Zn$_4$P$_6$N$_{12}$S [I$\bar{4}$3m], As-for-S substitution; r2SCAN with HSE06 band edges; emission width at 300 K (electron capture at charge 0) 0.52 eV
Ga$_7$BN$_8$ [Cm], antisite Ga on the N sublattice, site 4b at 0.08 0.28 0.53; hybrid DFT (HSE06) (remark: further charges may be stable); emission width at 300 K (hole capture at charge +1) 0.56 eV
BaZn$_2$ (110) surface [C2/c], outermost layer Ba, subsurface Zn; DFT (r2SCAN); tensile surface stress averaged over directions 0.9 N/m
CaYCuTeSe$_2$ [Cmcm], F-for-Te substitution, in the growth that favours it most; r2SCAN+rVV10 with HSE06 band edges (remark: further charges may be stable); formation energy with Fermi level in mid gap 2.51 eV
LaMnSbO (100) surface [P4/nmm], outermost layer LaMnSbO, subsurface LaMnSbO; DFT (r2SCAN); moment within spheres of topmost atoms (Mn) 4.14 μB
Ta$_x$W$_{1-x}$Se$_2$ (x = 0.25) [P6$_3$/mmc], chemically disordered alloy; r2SCAN+rVV10; volume 21.0 Å³ per atom
YSc2AlC [P4/mmm], (001) surface, ending in Sc2C over YAl; DFT (r2SCAN); work function 3.53 eV
Nb2MoO8 [P1], Fe on Nb's site, site 1a at 0.37 0.13 0.26; r2SCAN with HSE06 band edges; unpaired electrons (charge 0) 3; unpaired electrons (charge -1) 4; unpaired electrons (charge -2) 5
CaCu5-type YCu5 [P6/mmm], (10-11) surface, ending in half a plane of Cu over Cu and YCu2; DFT (r2SCAN); outer atoms move out from slab middle (Cu) -0.19 Å
CaScO(BO$_3$) [Pnma], (110) surface, outermost layer half a plane of O, subsurface B, from the bulk band edges; hybrid DFT (HSE06); ionization potential 6.55 eV
K2PtCl4 [P4/mmm], Cl migration by the interstitial mechanism, charge: -1, path: the easiest; HSE06 on a learned potential's paths; migration barrier 0.96 eV
IrAu$_4$Zn$_5$ (001) surface [P4/mmm], outermost layer Au, subsurface Zn, Au, Zn and Au; DFT (r2SCAN); work function 4.82 eV
YOF [P2$_1$/c], interstitial Y; hybrid DFT (HSE06); transition level above valence band (+3/+2) 4.04 eV; transition level below conduction band (+3/+2) 2.62 eV; transition level above valence band (+2/+1) 4.60 eV; transition level below conduction band (+2/+1) 2.06 eV; transition level above valence band (+1/0) 5.64 eV; transition level below conduction band (+1/0) 1.02 eV
CrO$_3$ [Ama2], P-for-Cr substitution; r2SCAN+rVV10 with HSE06 band edges; unpaired electrons (charge +3) 0.00; unpaired electrons (charge +2) 1; unpaired electrons (charge +1) 0.00; unpaired electrons (charge 0) 1; unpaired electrons (charge -1) 0.00
monoclinic Ga$_2$O$_3$, Ti-for-Ga substitution paired with H in an interstitial position; hybrid DFT (HSE06); binding energy (positive if they attract) (Ti_Ga(+1) + H_i(+1) → Ti_Ga–H_i(+2)) -0.37 eV; binding energy (positive if they attract) (Ti_Ga(0) + H_i(+1) → Ti_Ga–H_i(+1)) 0.02 eV
Ba$_2$Al$_2$S$_5$ (110) surface [C2/c], outermost layer BaAl, subsurface 2 S; r2SCAN+rVV10; filled surface states above valence top 0.18 eV; empty surface states below conduction bottom 0.59 eV; tensile surface stress averaged over directions 0.2 N/m
Te$_2$SO$_7$ (010) surface [Pmn2$_1$], outermost layer half a plane of O, subsurface S, 2 O, half a plane of O and 2 Te; r2SCAN+rVV10; surface energy 0.39 J/m²
Y$_2$Te$_3$ [R$\bar{3}$m], interstitial Y; hybrid DFT (HSE06) (remark: further charges may be stable); transition level above valence band (+3/+2) 0.69 eV; transition level below conduction band (+3/+2) 0.82 eV; transition level above valence band (+2/+1) 1.06 eV; transition level below conduction band (+2/+1) 0.45 eV
cubic Y$_2$O$_3$, Mg in an interstitial position; hybrid DFT (HSE06) (remark: further charges may be stable); transition level above valence band (+2/+1) 4.74 eV; transition level below conduction band (+2/+1) 0.91 eV; transition level above valence band (+1/0) 5.20 eV; transition level below conduction band (+1/0) 0.46 eV
Ba8HfTi7O24 [I4mm], neutral Hf vacancy, Hf-rich; DFT (r2SCAN); formation energy 14.85 eV
SmTe$_2$ (111) surface [P4/nmm], outermost layer Sm, subsurface Te; r2SCAN+rVV10; work function 4.47 eV
Sr$_2$VN$_3$ (001) surface [C2/c], outermost layer N, subsurface Sr, from the bulk band edges; hybrid DFT (HSE06); ionization potential 4.47 eV
Mg3HgS4 [Pmn21]; DFT (r2SCAN); formation energy -1.29 eV per atom
B6P [R-3m], B vacancy, site 18h at 0.1 0.9 0.38; r2SCAN with HSE06 band edges; transition level above valence band (-1/-2) 3.02 eV; transition level below conduction band (-1/-2) 0.19 eV
rutile TiO$_2$ [P4$_2$/mnm], Ni-for-Ti substitution; r2SCAN with HSE06 band edges (remark: further charges may be stable); unpaired electrons (charge 0) 0.00; unpaired electrons (charge -1) 1; unpaired electrons (charge -2) 2
FeCr$_2$S$_4$ (100) surface [C2/m], outermost layer half a plane of Fe, subsurface 2 S; DFT (r2SCAN); work function 3.91 eV
tetragonal Mo$_2$N, dilute Ti-for-Mo substitution; DFT (r2SCAN); heat of solution at saturation 0.62 eV; change of volume -0.3 Å³ per solute atom
GdGa$_x$Sc$_{1-x}$O$_3$ (x = 0.375) [Pnma], chemically disordered alloy; DFT (r2SCAN); volume 12.0 Å³ per atom
BaMg$_2$P$_2$ [P$\bar{3}$m1], Ba vacancy; hybrid DFT (HSE06); transition level above valence band (-1/-2) 0.44 eV; transition level below conduction band (-1/-2) 1.35 eV
BaO (11$\bar{2}$0) surface [P6$_3$/mmc], outermost layer BaO, subsurface BaO, from the bulk band edges; hybrid DFT (HSE06); ionization potential 3.41 eV [experiment: BaO (Fm-3m): ionisation energy 5 eV (photoemission threshold)]
C$_5$H$_3$ClCuNS [P2$_1$/c]; r2SCAN+rVV10; calculated layer band gap 1.44 eV; calculated layer least direct gap 1.47 eV
ordered Mg$_{0.5}$Hg$_{0.5}$Te [I$\bar{4}$2d], F-for-Te substitution; r2SCAN+rVV10 with HSE06 band edges; transition level above valence band (+1/-1) 1.09 eV; transition level below conduction band (+1/-1) 0.54 eV; transition level above valence band (-1/-3) 1.59 eV; transition level below conduction band (-1/-3) 0.04 eV